Compound & System & Theory & Remark & Result \\
\hline
Si–N bond cleavage in the silicon nitride cluster model Si(NH$_{2}$)F$_{2}$-N(SiH$_{3}$)$_{2}$ by HF with HCl in aqueous solution & explicit solvation by 3 extra waters, 1 molar etchant in preassociated form, associative channel & r2SCAN-D4/SMD//B3LYP-D4 & this method missed its lab check & Gibbs energy of the reactant complex relative to the separated reactants (25 °C) 15.0 kJ/mol; Gibbs energy of the first intermediate relative to the separated reactants (adduct, 25 °C) -39.1 kJ/mol; Gibbs energy of the second transition state relative to the separated reactants (Si-O forms and H transfer, 25 °C) -34.5 kJ/mol; Gibbs energy of the second intermediate relative to the separated reactants (adduct, 25 °C) -39.0 kJ/mol; Gibbs energy of the third intermediate relative to the separated reactants (adduct, 25 °C) -86.4 kJ/mol; Gibbs energy of the fourth transition state relative to the separated reactants (H transfer, 25 °C) -70.5 kJ/mol \\
breaking of the silicon–silicon bond in SiHF$_{2}$-SiH$_{3}$ (a molecular model of silicon) by the F⁻ anion with the NH$_{4}$⁺ cation in water & explicit solvation by 3 extra waters, 1 molar etchant in preassociated form, associative channel & PBE0-D3(BJ)/SMD//B3LYP-D4 & this method missed its lab check & Gibbs energy of the reactant complex relative to the separated reactants (25 °C) 26.5 kJ/mol; Gibbs energy of the first transition state relative to the separated reactants (Si-F forms and Si-O forms, 25 °C) 64.7 kJ/mol; Gibbs energy of the first intermediate relative to the separated reactants (adduct, 25 °C) 24.9 kJ/mol; Gibbs energy of the second transition state relative to the separated reactants (Si-Si breaks, 25 °C) 61.6 kJ/mol; Gibbs energy of the second intermediate relative to the separated reactants (with the bond broken and a new group on the center, 25 °C) 40.4 kJ/mol; Gibbs energy of the product complex relative to the separated reactants (25 °C) -113.2 kJ/mol \\
Si-Ge bond breaking by H2O, with assistance from NH$_{3}$, in the water-solvated Si(GeH$_{3}$)$_{3}$-GeH$_{3}$ cluster model of SiGe & associative pathway, 3 additional explicit waters, etchant concentration 1 mol/L & PBE0-D3(BJ)/SMD//B3LYP-D4 & this method missed its lab check & Gibbs energy of the reactant complex relative to the separated reactants (25 °C) 25.8 kJ/mol; Gibbs energy of the first transition state relative to the separated reactants (Si-O forms and H transfer, 25 °C) 85.3 kJ/mol; Gibbs energy of the first intermediate relative to the separated reactants (adduct, 25 °C) 72.0 kJ/mol; Gibbs energy of the second transition state relative to the separated reactants (Si-Ge breaks, 25 °C) 88.3 kJ/mol; Gibbs energy of the second intermediate relative to the separated reactants (with the bond broken and a new group on the center, 25 °C) 64.5 kJ/mol; Gibbs energy of the third transition state relative to the separated reactants (H transfer, 25 °C) 70.9 kJ/mol \\
neutral hydrolysis of the Zr–N bond of ZrF$_{3}$-NH$_{2}$ (a model cluster for the oxidized zirconium nitride surface) in water & neat H₂O, hydrolytic route, 3 added explicit H₂O & ωB97M-V/SMD//B3LYP-D4 & this method missed its lab check; includes the metal's uptake of water; the metal may hold too few waters & Gibbs energy of the reactant complex relative to the separated reactants (25 °C) -149.1 kJ/mol; Gibbs energy of the transition state relative to the separated reactants (Zr-N breaks, 25 °C) -103.2 kJ/mol; Gibbs energy of the product complex relative to the separated reactants (25 °C) -147.8 kJ/mol \\
cleavage of the Ge–O bond by aqueous OH⁻ in the Ge(OH)$_{3}$-OGe(OH)$_{3}$ cluster model of GeO$_{2}$ & associative pathway, 6 additional explicit waters, etchant concentration 1 mol/L & ωB97M-V/C-PCM//B3LYP-D4 & this method missed its lab check & Gibbs energy of the reactant complex relative to the separated reactants (25 °C) -23.6 kJ/mol; Gibbs energy of the first transition state relative to the separated reactants (Ge-O forms and H transfer, 25 °C) -20.4 kJ/mol; Gibbs energy of the intermediate relative to the separated reactants (adduct, 25 °C) -38.9 kJ/mol; Gibbs energy of the second transition state relative to the separated reactants (Ge-O breaks, 25 °C) -17.3 kJ/mol; Gibbs energy of the product complex relative to the separated reactants (25 °C) -24.8 kJ/mol \\
Si-H bond breaking by aqueous NH$_{2}$O⁻ etchant on silicon (SiH$_{2}$(SiH$_{3}$)-H cluster model) & associative pathway, 3 additional explicit waters, etchant concentration 1 mol/L & ωB97M-V/C-PCM//B3LYP-D4 & this method missed its lab check & Gibbs energy of the reactant complex relative to the separated reactants (25 °C) 20.8 kJ/mol; Gibbs energy of the first transition state relative to the separated reactants (Si-O forms, 25 °C) 38.1 kJ/mol; Gibbs energy of the intermediate relative to the separated reactants (adduct, 25 °C) 3.6 kJ/mol; Gibbs energy of the second transition state relative to the separated reactants (Si-H breaks and H transfer, 25 °C) 62.8 kJ/mol; Gibbs energy of the product complex relative to the separated reactants (25 °C) -62.0 kJ/mol \\
aqueous cleavage of the Si-B bond of SiF3-BH3⁻ (a cluster model of boron-doped silicon) by HF & associative pathway, 3 additional explicit waters, etchant concentration 1 mol/L & r2SCAN-D4/SMD//B3LYP-D4 & this method missed its lab check & Gibbs energy of the reactant complex relative to the separated reactants (25 °C) 28.0 kJ/mol; Gibbs energy of the first intermediate relative to the separated reactants (adduct, 25 °C) 72.5 kJ/mol; Gibbs energy of the second transition state relative to the separated reactants (H transfer, 25 °C) 108.9 kJ/mol; Gibbs energy of the second intermediate relative to the separated reactants (adduct, 25 °C) -15.1 kJ/mol; Gibbs energy of the third transition state relative to the separated reactants (Si-B breaks, 25 °C) 13.9 kJ/mol; Gibbs energy of the product complex relative to the separated reactants (25 °C) -59.2 kJ/mol \\
the aqueous cleavage of the Si-Cl bond of Si(SiH3)3-Cl (a cluster model of silicon after a halogen's etch) by HF2⁻ & 6 further explicit waters, etchant at 1 mol/L, associative path & ωB97M-V/SMD//B3LYP-D4 & this method missed its lab check & Gibbs energy of the reactant complex relative to the separated reactants (25 °C) 17.8 kJ/mol; Gibbs energy of the intermediate relative to the separated reactants (adduct, 25 °C) -4.2 kJ/mol; Gibbs energy of the product complex relative to the separated reactants (25 °C) -21.4 kJ/mol \\
Si-N scission by H$_{3}$PO$_{4}$ (aqueous, H-rich nitride or polysilazane cluster model SiH$_{3}$-NHSiH$_{3}$) & associative pathway, 3 additional explicit waters, etchant concentration 1 mol/L & r2SCAN-D4/SMD//B3LYP-D4 & this method missed its lab check & Gibbs energy of the reactant complex relative to the separated reactants (25 °C) 24.6 kJ/mol; Gibbs energy of the intermediate relative to the separated reactants (adduct, 25 °C) -2.2 kJ/mol; Gibbs energy of the second transition state relative to the separated reactants (Si-N breaks, 25 °C) 10.5 kJ/mol; Gibbs energy of the product complex relative to the separated reactants (25 °C) -31.2 kJ/mol \\
the aqueous cleavage of the Si-O bond of Si(CH3)(OH)2-OSiH3 (a cluster model of a low-k organosilicate) by H3PO4 & 4 further explicit waters, etchant at 1 mol/L, associative path & LC-ωPBE-D3(BJ)/SMD//B3LYP-D4 & this method missed its lab check & Gibbs energy of the reactant complex relative to the separated reactants (25 °C) 21.6 kJ/mol; Gibbs energy of the first transition state relative to the separated reactants (Si-O forms, 25 °C) 74.8 kJ/mol; Gibbs energy of the intermediate relative to the separated reactants (adduct, 25 °C) 68.6 kJ/mol; Gibbs energy of the second transition state relative to the separated reactants (Si-O breaks and H transfer, 25 °C) 74.9 kJ/mol; Gibbs energy of the product complex relative to the separated reactants (25 °C) 21.9 kJ/mol \\
oxidative attack of HO$_{2}$⁻ on the Si–Si bond of the Si(SiH$_{3}$)F$_{2}$–SiH$_{3}$ cluster model of Si in water & +1 explicit H2O, [etchant] = 1 M, multi-step oxidation mechanism & LC-ωPBE-D3(BJ)/SMD//B3LYP-D4 & this method missed its lab check; with so few waters the separated reactants lie too high, so the etchant seems too reactive & Gibbs energy of the reactant complex relative to the separated reactants (25 °C) 23.2 kJ/mol; Gibbs energy of the first intermediate relative to the separated reactants (adduct, 25 °C) 12.4 kJ/mol; Gibbs energy of the second transition state relative to the separated reactants (Si-O forms and Si-O breaks, 25 °C) 16.9 kJ/mol; Gibbs energy of the second intermediate relative to the separated reactants (with the bond whole, 25 °C) 2.0 kJ/mol; Gibbs energy of the third transition state relative to the separated reactants (Si-O forms and Si-O breaks, 25 °C) 10.4 kJ/mol; Gibbs energy of the third intermediate relative to the separated reactants (adduct, 25 °C) -52.5 kJ/mol \\
Si–Ge bond oxidation by aqueous H$_{2}$O$_{2}$/HF in the SiH(GeH$_{3}$)(OH)-GeH$_{3}$ cluster model of SiGe & +3 explicit H2O, [preassociated etchant] = 1 M, stepwise oxidation & ωB97M-V/SMD//B3LYP-D4 & this method missed its lab check & Gibbs energy of the reactant complex relative to the separated reactants (25 °C) 20.3 kJ/mol; Gibbs energy of the first transition state relative to the separated reactants (Si-O forms and 5 H transfers, 25 °C) 67.4 kJ/mol; Gibbs energy of the intermediate relative to the separated reactants (adduct, 25 °C) 42.1 kJ/mol; Gibbs energy of the second transition state relative to the separated reactants (Ge-O forms, Si-Ge breaks, O-O breaks and 3 H transfers, 25 °C) 86.3 kJ/mol; Gibbs energy of the product complex relative to the separated reactants (25 °C) -448.1 kJ/mol \\
acid hydrolysis of the Zr–O bond in the ZrO$_{2}$ cluster model Zr(OH)$_{3}$-OZr(OH)$_{3}$ by aqueous H$_{3}$O⁺ & hydrolytic pathway, 1 M etchant, 2 added explicit waters & PBE0-D3(BJ)/SMD//B3LYP-D4 & this method missed its lab check; includes the metal's uptake of water; the metal may hold too few waters; forms with a further bridge, which can be much lower, were left out & Gibbs energy of the reactant complex relative to the separated reactants (25 °C) -72.9 kJ/mol; Gibbs energy of the transition state relative to the separated reactants (Zr-O breaks, 25 °C) -33.5 kJ/mol; Gibbs energy of the product complex relative to the separated reactants (25 °C) -44.0 kJ/mol \\
aqueous cleavage of the Si-N bond of Si(NH$_{2}$)$_{2}$F-N(SiH$_{3}$)$_{2}$ (a cluster model of silicon nitride) by the HO$_{2}$⁻ anion with its O-O bond intact & associative pathway, 3 additional explicit waters, etchant concentration 1 mol/L & PBE0-D3(BJ)/SMD//B3LYP-D4 & this method missed its lab check & Gibbs energy of the reactant complex relative to the separated reactants (25 °C) 12.5 kJ/mol; Gibbs energy of the first transition state relative to the separated reactants (Si-O forms and H transfer, 25 °C) 40.3 kJ/mol; Gibbs energy of the first intermediate relative to the separated reactants (adduct, 25 °C) -7.9 kJ/mol; Gibbs energy of the second transition state relative to the separated reactants (H transfer, 25 °C) -1.1 kJ/mol; Gibbs energy of the second intermediate relative to the separated reactants (adduct, 25 °C) -6.0 kJ/mol; Gibbs energy of the third transition state relative to the separated reactants (Si-O forms and 2 H transfers, 25 °C) 36.0 kJ/mol \\
breaking of the Si–N bond in the SiCN model compound Si(CH$_{2}$SiH$_{3}$)(OH)$_{2}$-NHSiH$_{3}$ by HF combined with HCl under aqueous conditions & explicit solvation by 3 extra waters, 1 molar etchant in preassociated form, associative channel & r2SCAN-D4/SMD//B3LYP-D4 & this method missed its lab check & Gibbs energy of the reactant complex relative to the separated reactants (25 °C) 0.7 kJ/mol; Gibbs energy of the first transition state relative to the separated reactants (Si-F forms, 25 °C) 25.4 kJ/mol; Gibbs energy of the intermediate relative to the separated reactants (adduct, 25 °C) -13.4 kJ/mol; Gibbs energy of the second transition state relative to the separated reactants (Si-N breaks, 25 °C) -9.6 kJ/mol; Gibbs energy of the product complex relative to the separated reactants (25 °C) -73.8 kJ/mol \\
Ge(GeH$_{3}$)$_{3}$-H germanium model cluster with its Ge-H bond oxidized by H$_{2}$O$_{2}$ + HCl in aqueous solution & 1 mol dm⁻³ preassociated etchant, 3 further water molecules treated explicitly, oxidation in one elementary step & r2SCAN-D4/SMD//B3LYP-D4 & this method missed its lab check & Gibbs energy of the reactant complex relative to the separated reactants (25 °C) 29.5 kJ/mol; Gibbs energy of the transition state relative to the separated reactants (Ge-O forms, H-O forms, Ge-H breaks and O-O breaks, 25 °C) 73.0 kJ/mol; Gibbs energy of the product complex relative to the separated reactants (25 °C) -349.8 kJ/mol \\
cleavage of the Si–O bond in Si(CH$_{3}$)F$_{2}$-OSiH$_{3}$, a molecular model of low-k organosilicate glass, by the OH⁻ ion in water & associative pathway, 3 additional explicit waters, etchant concentration 1 mol/L & PBE0-D3(BJ)/SMD//B3LYP-D4 & this method missed its lab check & Gibbs energy of the reactant complex relative to the separated reactants (25 °C) 38.1 kJ/mol; Gibbs energy of the first transition state relative to the separated reactants (Si-O forms and H transfer, 25 °C) 41.8 kJ/mol; Gibbs energy of the intermediate relative to the separated reactants (adduct, 25 °C) -20.2 kJ/mol; Gibbs energy of the second transition state relative to the separated reactants (Si-O breaks, 25 °C) 23.1 kJ/mol; Gibbs energy of the product complex relative to the separated reactants (25 °C) -15.4 kJ/mol \\
the aqueous cleavage of the Si-Si bond of SiF3-SiH2F (a cluster model of silicon) by water & 3 further explicit waters, in pure water, associative path & LC-ωPBE-D3(BJ)/SMD//B3LYP-D4 & this method missed its lab check & Gibbs energy of the reactant complex relative to the separated reactants (25 °C) 3.4 kJ/mol; Gibbs energy of the first transition state relative to the separated reactants (Si-O forms and H transfer, 25 °C) 46.9 kJ/mol; Gibbs energy of the intermediate relative to the separated reactants (adduct, 25 °C) 0.6 kJ/mol; Gibbs energy of the second transition state relative to the separated reactants (Si-Si breaks and 3 H transfers, 25 °C) 98.1 kJ/mol; Gibbs energy of the product complex relative to the separated reactants (25 °C) -96.4 kJ/mol \\
aqueous acidic Si–N hydrolysis in a silicon nitride cluster model (ring SiF$_{2}$NH(SiH$_{2}$NH)$_{3}$, site SiF$_{2}$-NH, acid H$_{3}$O⁺) & associative pathway, 3 additional explicit waters, etchant concentration 1 mol/L & PBE0-D3(BJ)/SMD//B3LYP-D4 & this method missed its lab check & Gibbs energy of the reactant complex relative to the separated reactants (25 °C) 29.6 kJ/mol; Gibbs energy of the first transition state relative to the separated reactants (Si-O forms, 25 °C) 51.7 kJ/mol; Gibbs energy of the first intermediate relative to the separated reactants (adduct, 25 °C) 18.9 kJ/mol; Gibbs energy of the second intermediate relative to the separated reactants (adduct, 25 °C) 11.6 kJ/mol; Gibbs energy of the third transition state relative to the separated reactants (Si-N breaks, 25 °C) 28.1 kJ/mol; Gibbs energy of the product complex relative to the separated reactants (25 °C) -45.6 kJ/mol \\
solution-phase hydrolysis, assisted by acetic acid, of the Si-N bond of Si(NH$_{2}$)$_{3}$-N(SiH$_{3}$)$_{2}$ as a cluster model of silicon nitride & associative pathway, 3 additional explicit waters, etchant concentration 1 mol/L & PBE0-D3(BJ)/SMD//B3LYP-D4 & this method missed its lab check & Gibbs energy of the reactant complex relative to the separated reactants (25 °C) -6.5 kJ/mol; Gibbs energy of the first intermediate relative to the separated reactants (adduct, 25 °C) -2.9 kJ/mol; Gibbs energy of the second intermediate relative to the separated reactants (adduct, 25 °C) -5.8 kJ/mol; Gibbs energy of the third transition state relative to the separated reactants (H transfer, 25 °C) 6.1 kJ/mol; Gibbs energy of the third intermediate relative to the separated reactants (adduct, 25 °C) 2.2 kJ/mol; Gibbs energy of the fourth transition state relative to the separated reactants (Si-N breaks, 25 °C) 7.3 kJ/mol \\
cleavage of the Sn–O bond by aqueous HF$_{2}$⁻ in the Sn(OH)-OSnOH cluster model of SnO & 3 additional explicit waters, etchant concentration 1 mol/L, via initial coordination of the entering group to the metal & r2SCAN-D4/SMD//B3LYP-D4 & this method missed its lab check; includes the metal's uptake of water; the metal may hold too few waters; forms with a further bridge, which can be much lower, were left out & Gibbs energy of the reactant complex relative to the separated reactants (25 °C) -83.4 kJ/mol; Gibbs energy of the first transition state relative to the separated reactants (Sn-F forms and H transfer, 25 °C) -79.0 kJ/mol; Gibbs energy of the first intermediate relative to the separated reactants (with the bond whole and a new group other than water on the metal, 25 °C) -104.0 kJ/mol; Gibbs energy of the second transition state relative to the separated reactants (Sn-F forms and Sn-O breaks, 25 °C) -87.5 kJ/mol; Gibbs energy of the second intermediate relative to the separated reactants (with the bond whole and a new group other than water on the metal, 25 °C) -122.0 kJ/mol; Gibbs energy of the product complex relative to the separated reactants (25 °C) -107.3 kJ/mol \\
aqueous Ga-As scission with HF as the etching species (Ga(OH)$_{2}$(H$_{2}$O)-AsH$_{2}$ cluster for GaAs) & 6 additional explicit waters, etchant concentration 1 mol/L, via initial coordination of the entering group to the metal & r2SCAN-D4/SMD//B3LYP-D4 & this method missed its lab check; includes the metal's uptake of water; the metal may hold too few waters & Gibbs energy of the reactant complex relative to the separated reactants (25 °C) -29.6 kJ/mol; Gibbs energy of the first transition state relative to the separated reactants (Ga-F forms, 25 °C) 1.7 kJ/mol; Gibbs energy of the first intermediate relative to the separated reactants (with the bond whole and a new group other than water on the metal, 25 °C) -36.4 kJ/mol; Gibbs energy of the second transition state relative to the separated reactants (2 H transfers, 25 °C) 29.3 kJ/mol; Gibbs energy of the second intermediate relative to the separated reactants (with the bond whole and a new group other than water on the metal, 25 °C) -6.9 kJ/mol; Gibbs energy of the product complex relative to the separated reactants (25 °C) -28.8 kJ/mol \\
aqueous Ge-Si scission with HF as the etching species (GeH$_{2}$(SiH$_{3}$)-SiH$_{3}$ cluster for SiGe) & 1 explicit waters beyond the reactants, c(etchant) = 1 mol/L, direct, no adduct & ωB97M-V/C-PCM//B3LYP-D4 & this method missed its lab check & Gibbs energy of the reactant complex relative to the separated reactants (25 °C) 37.7 kJ/mol; Gibbs energy of the intermediate relative to the separated reactants (with the bond broken and a new group on the center, 25 °C) 248.2 kJ/mol; Gibbs energy of the second transition state relative to the separated reactants (H transfer, 25 °C) 257.1 kJ/mol; Gibbs energy of the product complex relative to the separated reactants (25 °C) 12.7 kJ/mol \\
Si-N bond-breaking step in wet etching of SiCN (modeled by the SiF$_{3}$-N(CH$_{3}$)$_{2}$ cluster) by liquid water & neat H₂O, associative path, 3 added explicit H₂O & DLPNO-CCSD(T)/CBS//B3LYP-D4 plus ωB97M-V/SMD solvation & this method missed its lab check & Gibbs energy of the reactant complex relative to the separated reactants (25 °C) 24.0 kJ/mol; Gibbs energy of the first transition state relative to the separated reactants (Si-O forms, 25 °C) 43.8 kJ/mol; Gibbs energy of the first intermediate relative to the separated reactants (adduct, 25 °C) 32.0 kJ/mol; Gibbs energy of the second intermediate relative to the separated reactants (adduct, 25 °C) 40.4 kJ/mol; Gibbs energy of the third intermediate relative to the separated reactants (adduct, 25 °C) -56.2 kJ/mol; Gibbs energy of the fourth transition state relative to the separated reactants (Si-N breaks and 2 H transfers, 25 °C) -10.1 kJ/mol \\
aqueous cleavage of the Si-O bond of Si(OH)3-OPO(OH)2 (a cluster model of phosphosilicate glass) by HF2⁻ with NH4⁺ & explicit solvation by 3 extra waters, 1 molar etchant in preassociated form, associative channel & ωB97M-V/SMD//B3LYP-D4 & this method missed its lab check & Gibbs energy of the reactant complex relative to the separated reactants (25 °C) -20.9 kJ/mol; Gibbs energy of the first transition state relative to the separated reactants (Si-F forms and 2 H transfers, 25 °C) 12.5 kJ/mol; Gibbs energy of the intermediate relative to the separated reactants (adduct, 25 °C) -26.8 kJ/mol; Gibbs energy of the second transition state relative to the separated reactants (Si-O breaks and H transfer, 25 °C) -16.3 kJ/mol; Gibbs energy of the product complex relative to the separated reactants (25 °C) -35.2 kJ/mol \\
aqueous germanium–germanium bond oxidation in the GeH$_{2}$(GeH$_{3}$)–GeH$_{3}$ cluster model of Ge with HO$_{2}$⁻ as the oxidant & single-step oxidation in 1 M etchant, 4 extra water molecules treated explicitly & ωB97M-V/SMD//B3LYP-D4 & this method missed its lab check & Gibbs energy of the reactant complex relative to the separated reactants (25 °C) 15.6 kJ/mol; Gibbs energy of the product complex relative to the separated reactants (25 °C) -321.0 kJ/mol \\
Si–N bond cleavage in the silicon nitride cluster model Si(OH)$_{2}$F-NHSiH$_{3}$ by HF with H$_{3}$PO$_{4}$ in aqueous solution & explicit solvation by 3 extra waters, 1 molar etchant in preassociated form, associative channel & r2SCAN-D4/SMD//B3LYP-D4 & this method missed its lab check & Gibbs energy of the reactant complex relative to the separated reactants (25 °C) 5.1 kJ/mol; Gibbs energy of the first transition state relative to the separated reactants (Si-O forms, 25 °C) 40.5 kJ/mol; Gibbs energy of the first intermediate relative to the separated reactants (adduct, 25 °C) 1.0 kJ/mol; Gibbs energy of the second transition state relative to the separated reactants (Si-F forms and H transfer, 25 °C) 39.6 kJ/mol; Gibbs energy of the second intermediate relative to the separated reactants (adduct, 25 °C) -18.0 kJ/mol; Gibbs energy of the third transition state relative to the separated reactants (Si-O breaks, 25 °C) 3.3 kJ/mol \\
aqueous cleavage of the Si-Ge bond of SiH2-Ge on an edge of a ten-atom cage cut from silicon and capped with H, as on a (100) face, with Si elsewhere (a cluster model of SiGe) by HF2⁻ & associative pathway, 3 additional explicit waters, etchant concentration 1 mol/L & ωB97M-V/SMD//B3LYP-D4 & this method missed its lab check & Gibbs energy of the reactant complex relative to the separated reactants (25 °C) 27.1 kJ/mol; Gibbs energy of the first transition state relative to the separated reactants (Si-F forms, 25 °C) 59.7 kJ/mol; Gibbs energy of the first intermediate relative to the separated reactants (adduct, 25 °C) 46.2 kJ/mol; Gibbs energy of the second intermediate relative to the separated reactants (with the bond broken and a new group on the center, 25 °C) 55.6 kJ/mol; Gibbs energy of the third transition state relative to the separated reactants (H transfer, 25 °C) 58.8 kJ/mol; Gibbs energy of the product complex relative to the separated reactants (25 °C) -36.1 kJ/mol \\
the aqueous cleavage of the Si-N bond of Si(OH)2F-NHSiH3 (a cluster model of silicon nitride) by F⁻ with NH4⁺ & 3 further explicit waters, etchant at 1 mol/L, its parts already together, associative path & ωB97M-V/SMD//B3LYP-D4 & this method missed its lab check & Gibbs energy of the reactant complex relative to the separated reactants (25 °C) 10.5 kJ/mol; Gibbs energy of the first transition state relative to the separated reactants (Si-F forms, 25 °C) 24.1 kJ/mol; Gibbs energy of the first intermediate relative to the separated reactants (adduct, 25 °C) 1.1 kJ/mol; Gibbs energy of the second transition state relative to the separated reactants (H transfer, 25 °C) 26.6 kJ/mol; Gibbs energy of the second intermediate relative to the separated reactants (adduct, 25 °C) 11.3 kJ/mol; Gibbs energy of the third transition state relative to the separated reactants (Si-N breaks and H transfer, 25 °C) 12.4 kJ/mol \\
aqueous oxidation of the Si-Si bond of Si(OH)3-SiH2BH3⁻ (a cluster model of boron-doped silicon) by HO2⁻ & 3 extra explicit H2O, [etchant] = 1 M, multistep oxidation pathway & r2SCAN-D4/SMD//B3LYP-D4 & this method missed its lab check; continuum solvation is poor at so high a charge & Gibbs energy of the reactant complex relative to the separated reactants (25 °C) -3.6 kJ/mol; Gibbs energy of the first transition state relative to the separated reactants (Si-O forms, 25 °C) 50.2 kJ/mol; Gibbs energy of the intermediate relative to the separated reactants (adduct, 25 °C) 20.0 kJ/mol; Gibbs energy of the second transition state relative to the separated reactants (Si-O forms, Si-Si breaks, O-O breaks and H transfer, 25 °C) 10.3 kJ/mol; Gibbs energy of the product complex relative to the separated reactants (25 °C) -542.9 kJ/mol \\
the aqueous cleavage of the Al-N bond of Al(OH)2(H2O)-NHAl(OH)2(H2O) (a cluster model of AlN) by oxalic acid & 3 further explicit waters, etchant at 1 mol/L, a path on which the metal first binds the new group & ωB97M-V/C-PCM//B3LYP-D4 & this method missed its lab check; includes the metal's uptake of water; the metal may hold too few waters; forms with a further bridge, which can be much lower, were left out & Gibbs energy of the reactant complex relative to the separated reactants (25 °C) -26.1 kJ/mol; Gibbs energy of the first transition state relative to the separated reactants (Al-O forms, 25 °C) -12.3 kJ/mol; Gibbs energy of the first intermediate relative to the separated reactants (with the bond whole and a new group other than water on the metal, 25 °C) -54.4 kJ/mol; Gibbs energy of the second intermediate relative to the separated reactants (with the bond whole and a new group other than water on the metal, 25 °C) -106.0 kJ/mol; Gibbs energy of the third transition state relative to the separated reactants (Al-N breaks, 25 °C) -35.7 kJ/mol; Gibbs energy of the product complex relative to the separated reactants (25 °C) -149.8 kJ/mol \\
acid hydrolysis of the In–N bond in the InN cluster model In(OH)$_{2}$(H$_{2}$O)-NH$_{2}$ by aqueous H$_{3}$O⁺ & hydrolytic pathway, 1 M etchant, 3 added explicit waters & ωB97M-V/C-PCM//B3LYP-D4 & this method missed its lab check; includes the metal's uptake of water; the metal may hold too few waters & Gibbs energy of the reactant complex relative to the separated reactants (25 °C) -68.7 kJ/mol \\